Simulation summary

r²SCAN+U predicts that Sr₂YCu₂NiO₇ [Ima2, #46] has a m_e* of 1.00 m_e.

r2SCAN predicts that Li₈ThSe₆ [R3̄, #148] has an incompressibility of 37 GPa.

r2SCAN predicts that W₂MoCr [P4/mmm, #123] has a ρλ along the worst axis of 10.1 ×10⁻¹⁶ Ω m² and a degree of transport spin polarisation of -16 %.

r2SCAN predicts that kappa-phase Zr₉Mo₄O₃ has a C11 of 255 GPa, a C12 of 111 GPa, a C13 of 115 GPa, a C33 of 298 GPa and a C44 of 67.0 GPa.

r²SCAN shifted to the HSE06 gap gives CuPO3 [R-3] a n(E ⊥ c) at 589 nm of 1.67 and a refractive index along the c axis at 589 nm of 1.71.

r²SCAN+rVV10 gives CH₃NH₃InI₃ [Pm, #6] an E_f of -0.41 eV/atom.

r²SCAN+rVV10 gives C₁₀H₁₀Br₄Cl₂N₂O₂U [P1̄, #2] an average atomic basin volume of nitrogen from Bader analysis of 12.4 Å³, an average atomic basin volume of hydrogen from Bader analysis of 5.3 Å³, an average atomic basin volume of uranium from Bader analysis of 16.8 Å³, an average atomic basin volume of carbon from Bader analysis of 10.3 Å³, an average atomic basin volume of oxygen from Bader analysis of 17.4 Å³ and an average atomic basin volume of bromine from Bader analysis of 39.9 Å³.

r²SCAN+U gives NiCo2AsO6 [R3] an antiferromagnetic transition temperature of 25 K, a mean-field ordering temperature of 34 K and a θ_CW of -1.4 K.

r2SCAN predicts that Sr₂Rh₃CuSn₄ [P4̄m2, #115] has a Drude plasma energy ħΩ_p of 4.25 eV, a r.m.s. Fermi speed of 5.31 ×10⁵ m/s, a ρ_0 × λ of 15.0 ×10⁻¹⁶ Ω m², a ħω_p,min of 2.72 eV, a ħω_p (max) of 4.83 eV and a ρλ product along the best axis of 11.7 ×10⁻¹⁶ Ω m².

r²SCAN+rVV10 predicts that Y₆BiSe₅ [C2/m, #12] has an average atomic basin volume of yttrium from Bader analysis of 16.4 Å³, an average atomic basin volume of bismuth from Bader analysis of 40.6 Å³ and an average atomic basin volume of selenium from Bader analysis of 32.0 Å³.

r²SCAN+rVV10 gives MgSc₆Te₈ [Fm3̄m, #225] a theoretical band gap E_g of 0.00 eV.

HSE06 gives YSc₄As₅ [Immm, #71] a theoretical band gap E_g of 0.00 eV.